First-principles data

amorphous SiO2 with 4.1 F per nm², etch step (*O)SiF3 + ClF3(g) → *OClF2 + SiF4(g) (ClF3 breaking the last Si-O back bond; once the site has reacted with 1 HF), at the Si that starts bonded to F at 1.56, F at 1.57, F at 1.57 and O at 1.61 Å, whose 1.61 Å bond breaks, 1.45 nm² cell; r2SCAN+rVV10 (remark: not checked against measurements; one patch of a glass that a learned potential made; one site of one small amorphous model; the surface is metastable, as it has a lower form); adsorption energy E_ads before reaction (negative = exothermic): -0.29 eV; energy of the separated products relative to the separated reactants for the best site found: -0.69 eV
Si(110) surface with its remaining dangling bonds terminated by H, reaction SiH3Cl(g) → SiH3* + Cl* (dissociative adsorption) at two bonded surface atoms (bare Si and bare Si), 1.25 nm² cell; HSE06-D3(BJ)//r2SCAN+rVV10 (remark: not checked against measurements); E_ads before reaction (negative = bound): -0.51 eV; E(product) − E(separated reactants): -2.54 eV
Si0.5Ge0.5(100)(2×1) with one H per dimer atom, etch step (*Ge)2(*SiH)GeH + CF3(g) → (*Ge)2(*SiH)Ge• + CHF3(g) (CF3• taking H), 1.22 nm² cell; HSE06-D3(BJ)//r2SCAN+rVV10 (remark: not checked against measurements; one random arrangement of the alloy); E_ads before reaction (negative = bound): -0.15 eV; reaction energy from the separated reactants to the separated products: -1.54 eV; final-state energy before desorption, relative to the separated reactants: -1.71 eV; product desorption energy: 0.17 eV
hydrogen-covered GaN(0001), reaction GeH4(g) + H* → GeH3* + H2(g) (exchange with a surface group; the molecule's H atom bonds to the surface group's H atom, and the rest of the molecule stays on the surface) at a surface Ga atom, H on three top atoms in four, 1.05 nm² cell; ωB97M-V//r2SCAN+rVV10 (remark: not checked against measurements); E_ads before reaction (negative = bound): -0.67 eV; reaction energy from separated reactants to separated products: -0.42 eV; product-complex energy relative to the separated reactants (products adsorbed, not yet desorbed): -0.67 eV; desorption energy of the gaseous product: 0.26 eV
4H-SiC(0001) with all other sites capped by H, reaction H(g) + CH3* → CH4(g) (abstraction by a radical) at a surface Si atom, a neighbouring Si bears H, 0.98 nm² cell; r2SCAN+rVV10 (remark: not checked against measurements); E_ads before reaction (negative = bound): -0.03 eV; reaction energy from separated reactants to separated products: -0.93 eV; product-complex energy relative to the separated reactants (products adsorbed, not yet desorbed): -1.03 eV; desorption energy of the gaseous product: 0.10 eV
clean (0001) surface of the α polymorph of Al2O3, reaction MoF6 → MoF5* + F* (dissociative adsorption), 1.37 nm² cell; HSE06-D3(BJ)//r2SCAN+rVV10 (remark: not checked against measurements; the path was followed in a higher electronic state; the surface has already gained unpaired spins); E_ads before reaction (negative = bound): -1.42 eV
clean surface of amorphous HfO2, etch step SOCl2(g) → Cl (on 1 Hf) + SOCl (on 1 Hf and 1 O) (SOCl2 breaking its S-Cl bond), 1.19 nm² cell; HSE06-D3(BJ)//r2SCAN+rVV10 (remark: not checked against measurements; one patch of a glass that a learned potential made); E_ads before reaction (negative = bound): -1.46 eV; energy of the product relative to the separated reactants: -3.03 eV
amorphous Si3N4 with surface concentrations [F] = 4.3 nm⁻² and [NH] = 4.3 nm⁻², etch step (*N)SiF3 + H2O(g) → *NH + SiF3(OH)(g) (H2O breaking the last Si-N back bond; once the site has reacted with 2 HF), at the Si that starts bonded to F at 1.57, F at 1.57, F at 1.58 and N at 1.68 Å, whose 1.68 Å bond breaks, 1.16 nm² cell; rev-vdW-DF2//r2SCAN+rVV10 (remark: not checked against measurements; one patch of a glass that a learned potential made; one site of one small amorphous model; the reference surface relaxed to a lower form; the surface is metastable, as it has a lower form); adsorption energy E_ads before reaction (negative = exothermic): -0.64 eV; energy of the separated products relative to the separated reactants for the best site found: -0.06 eV
unpassivated surface of amorphous InGaZnO4, etch step SF4(g) → F (on 1 Ga) + SF3 (on 1 O) (SF4 breaking its S-F bond), 1.16 nm² cell; rev-vdW-DF2//r2SCAN+rVV10 (remark: not checked against measurements; one patch of a glass that a learned potential made); adsorption energy E_ads before reaction (negative = exothermic): -0.46 eV; energy change on forming the product from the separated reactants: -1.40 eV